DFT results

hybrid DFT (HSE06) gives the (0001) surface of Fe3Si in P63/mmc (6.1 Å film) a net magnetization of 1.98 Bohr magnetons per atom.
DFT-PBEsol gives CuSr$_2$P$_2$O$_8$ (001) in C2/m (6.3 Å slab) (remark: not the ground state) a net magnetization of 0.08 Bohr magnetons per atom.
DFT (r2SCAN) predicts that AlW$_2$ in P$\bar{3}$m1 has an average volume per atom of 15.5 Å3/atom.
hybrid DFT (HSE06) gives Cu substituting for Ir in CaIr2Al9 in P6/mmm (16.7% Cu) an electronic DOS in a window of about ±0.4 eV centered on the Fermi energy of 0.209 states/eV per atom.
DFT (r2SCAN) gives Li2MnBr5 in Cm a largest local spin magnetic moment μ$_{spin}$ of 3.867 Bohr magnetons.
DFT (r2SCAN) gives neutral Va$_{\mathrm{H}}$ in a sheet of LaHI$_2$ (calculated in a cell of 64 atoms) a net spin magnetisation per cell of 1 Bohr magnetons and a largest local spin magnetic moment μ$_{spin}$ of 0.076 Bohr magnetons.
GAM predicts that Co$_3$PdSiGe$_3$ (010) in Cm (8.9 Å slab) has an electronic DOS in a window of about ±0.2 eV centered on the Fermi energy of 0.672 states/eV per atom.
SOGGA predicts that Ti3Co2Cu in P4/mmm has an electronic DOS in a window of about ±0.2 eV centered on the Fermi energy of 1.180 states/eV per atom and a largest local spin magnetic moment μ$_{spin}$ of 0.000 Bohr magnetons.
r2SCAN+rVV10 gives GaAg$_2$Ca (100) in Pnma (11.6 Å slab) a work function φ of 2.88 eV.
r2SCAN+SOC gives Sb$_{\mathrm{Sn}}$ (10-fold site) in Sn$_2$In$_6$Au$_7$ in R3 (1 out of 4) (remark: doubtful: it includes the strain energy of another functional's geometry) a ΔE$_{sub}$ of -0.08 eV.
hybrid DFT (HSE06) predicts that a thin (100)-oriented layer of InAg$_3$Ba (approximately 8 Å thick, with Cu on the outermost Ag sites) has a calculated energy band gap of 0.00 eV.
vdW-DF predicts that Mo$_3$TaTi (100) in Fmm2 (9.5 Å slab) has a calculated energy band gap of 0.00 eV.